DFT results

DFT-r2SCAN gives Te substituting for Se (next to 1 Cd and 3 Hg) in Cd7HgS6Se2 (P3m1) (1 in 6) a calculated largest energy gap near the Fermi level of 0.481 eV and a calculated energy of the lowest unoccupied state relative to the highest occupied state of 0.481 eV. r²SCAN+SOC gives MoPt2-type WPt2 an E_f of -0.32 eV/atom. DFT (LDA) predicts that SrTa2O6 (P-31m) has an E_f of -3.34 eV/atom. DFT-PBEsol predicts that La6NSe3S2 (C2/m) has a bulk modulus of 85 GPa. DFT (LDA) predicts that the (010) face of Ag3AuS2 (Ibam) (19.0 Å thin film) has a CBM depth below vacuum of 4.18 eV. DFT-r2SCAN predicts that Sn4Ge4SeSTe6 (P-1) (remark: doubtful: the gap is so narrow that the bands may be inverted) has a m_e* of 0.12 mₑ. DFT-HSE06 gives Ta3Nb3Pt2 (R32) a D(E) averaged from about 0.2 eV below to about 0.2 eV above E_F of 0.784 states/eV per atom. DFT-HSE06 predicts that the (11-20) surface of BaOsF6 (R-3) (3.7 Å film) has a magnetic moment per atom of 0.25 μB/atom. DFT-r2SCAN gives YSc2WHf3N8 (C2/m) a cell volume per atom of 12.3 Å³/atom. SevenNet-l3i5 (machine-learned potential) gives Ba2La6Te3S5 (Imm2) a G_Hill of 21.12 GPa, a Young's modulus (Voigt–Reuss–Hill average) of 55.87 GPa, a max. Γ phonon freq. (computed cell) of 241.0 1/cm, an alloy formation enthalpy from the Cmmm parent compounds BaLa3Te4 and BaLa3S4 of 82.55 meV/atom, a Poisson's ratio (Hill) of 0.323 and a v_L (polycrystal) of 3.801 km s⁻¹. CAM-B3LYP predicts that a cadmium dopant on a manganese site (CdMn) in Sr3MnN3 (Cmcm) (1 of 4 replaced) (remark: doubtful: the result may owe much to the strain of another method's geometry) has a calculated largest energy gap near the Fermi level of 3.409 eV and a calculated energy of the lowest unoccupied state relative to the highest occupied state of 3.409 eV. DFT (LDA) predicts that the (11-20) face of ZnAlSbTe (R3m) (8.7 Å thin film) (remark: doubtful: it includes the strain energy of another functional's geometry) has a specific surface energy of 0.60 J m-2.